First-principles data

crystal  symmetry  system  theory  remark  result
AgAlSiSe4  #82  -  PBEsol  -  static dielectric constant κ 9.8
hafnium aluminum nitride (Hf3AlN2)  #71  -  vdW-DF-cx  -  formation enthalpy -1.10 eV/atom
Ca2Rh2Zn intermetallic  #71  -  r2SCAN  -  calculated density 5.823 g/cc; average nearest-neighbor distance 2.710 angstrom; unit-cell edge length a 4.080 angstrom; b 5.673 angstrom; c 8.657 angstrom; mean bond length between the Rh site and its 4 nearest neighbours 2.678 angstrom
titanium tin platinum selenide (TiSn2PtSe8)  #10  -  rev-vdW-DF2  doubtful: it relaxed to a cell whose proportions differ from the given one's by over 8%  calculated band-gap energy 0.00 eV
CaCuOSe  P4/nmm  -  PBEsol+D3(BJ)  -  volume 18.3 Å³ per atom
FePtPd3Ir3 intermetallic  #25  two-up, one-down spin sequence  LDA  -  net spin moment 0.12 μB per atom
KLiSeO4  #44  ordered F-43m structure  MACE-MPA-0 (machine-learned potential)  -  volume 19.3 Å³ per atom
D019 MoCo3  -  +1% equibiaxial strain in (0001)  LDA  -  net spin moment 0.02 μB per atom